Calculated properties

* Zr$_{2}$IrPt (Pmc2$_{1}$, #26): r²SCAN wavelength of the dip in reflectivity 670 nm, reflectance at the dip minimum 47 %
* SrCuScSe3 (Pnma): HSE06 calculated minimum direct energy gap 1.46 eV, calculated E$_{g}$^SOC 1.44 eV
* Ti2PdPt (P4/mmm): r²SCAN logarithmic derivative of the magnetic moment with respect to volume 0.88, bulk modulus of elasticity 186 GPa
* FeWCl$_{5}$ (C2/c, #15): r²SCAN+U+rVV10 electron effective mass along the a axis 23 m0
* CmCl$_{3}$ (P6$_{3}$/m, #176): r²SCAN highest spin moment in any atom-centred sphere 6.77 μ_B
* AgCu$_{2}$SiSe$_{4}$ (I-42m, #121): r²SCAN interband part of Im ε(ω) at a photon energy of 0.5 eV 21, interband part of Im ε(ω) at a photon energy of 0.75 eV 7.5, interband part of Im ε(ω) at a photon energy of 1 eV 5.6, interband part of Im ε(ω) at a photon energy of 1.25 eV 2.0, interband part of Im ε(ω) at a photon energy of 1.5 eV 1.3, interband part of Im ε(ω) at a photon energy of 2 eV 0.43
* C$_{7}$H$_{16}$AgB$_{11}$N$_{4}$ (P-1, #2): r²SCAN+rVV10 cell volume per atom 9.9 Å³ per atom
* MgIrPdAl (F-43m, #216): r²SCAN reflectivity for light of wavelength 450 nm 46 %, reflectivity for light of wavelength 550 nm 56 %, reflectivity for light of wavelength 633 nm 64 %, reflectivity for light of wavelength 650 nm 65 %
* HfNbN2 (Pbcm): r²SCAN DOS at the Fermi level (SOC included) 0.29 per eV per atom, cohesive energy per atom with spin-orbit coupling (SOC) 7.06 eV/atom
* VSb$_{2}$ (I4/mcm, #140): r²SCAN formation energy from the elements -0.09 eV/atom
* Ca$_{3}$Pd$_{3}$Zn$_{2}$ (Cmcm, #63): r²SCAN average Bader volume of Ca 14.6 Å3, average Bader volume of Pd 29.1 Å3, average Bader volume of Zn 18.7 Å3
* Y$_{5}$Bi$_{4}$S (I4/m, #87): r²SCAN+rVV10 unscreened plasma energy of the conduction electrons 3.02 eV, ħω of the lowest plasmon 15.21 eV, total solar absorptance of an opaque surface 62 %, visible light transmittance of a 10 nm film 34 %, spectral width of the indefinite-permittivity range 0.00 eV, average interband ε₂ between 800 and 2500 nm 5.1
* LiAg2CdCl6 (R3): r²SCAN formation energy from the elements -1.10 eV/atom
* TlNb(AsO4)2 (P-3m1): r²SCAN zz component of the As electric-field-gradient tensor in its principal axis system -13.3 ×10²¹ V/m², EFG asymmetry parameter η at the As site 0.00, size of the As NMR quadrupolar coupling C$_{Q}$ 100 MHz, highest-frequency As NQR line 50.0 MHz
* tetragonal intermetallic NpMgPd6 (P4/mmm, tetragonal): r²SCAN cell volume per atom 16.4 Å³ per atom
* V$_{3}$WCr (C2/m, #12): r²SCAN ratio of absorption cross-section to particle volume for a small sphere suspended in water at wavelengths of 400 to 700 nm 10 μm²/μm³, ratio of absorption cross-section to particle volume for a small sphere suspended in water at wavelengths of 700 to 1350 nm 4.6 μm²/μm³